H4 Li1 Pd3(100) (No. 139) / r2SCAN meta-GGA / surface energy: 0.90 J m⁻²
L11 PtCu (R-3m), (01-15) surface / r2SCAN meta-GGA / surface energy: 1.96 J m⁻²
Al3 B1 S6(10-11) (No. 173) / r2SCAN meta-GGA / surface energy: 0.49 J m⁻²
Al1 Re2(103) (No. 139) / r2SCAN meta-GGA / surface energy: 2.93 J m⁻²
Li3 Ni7 O11 Ti1(1-10) (No. 1) / r2SCAN meta-GGA / surface energy: 1.31 J m⁻²
S5 Sb1 Se1(011) (No. 1) / r²SCAN+rVV10 / surface energy: 0.14 J m⁻²
Ru1 Te1 Ti1(110) (No. 216) / r²SCAN+rVV10 / surface energy: 1.63 J m⁻²
Ti2V2AlC3 (P63/mmc), (10-12) surface / r2SCAN meta-GGA / surface energy: 2.45 J m⁻²
Ca9In3O2 (P-3m1), (10-13) surface / r2SCAN meta-GGA / surface energy: 0.77 J m⁻²
Br2 F3 Li1 Mo1 O1(-211) (No. 2) / r²SCAN+rVV10 (remark: perhaps lowered by a distortion) / surface energy: 0.13 J m⁻²
Al2 Ge5 Ir2 Os1(112) (No. 139) / r2SCAN meta-GGA / surface energy: 1.40 J m⁻²
Ca3 P2 Pt1(013) (No. 62) / r2SCAN meta-GGA / surface energy: 0.73 J m⁻²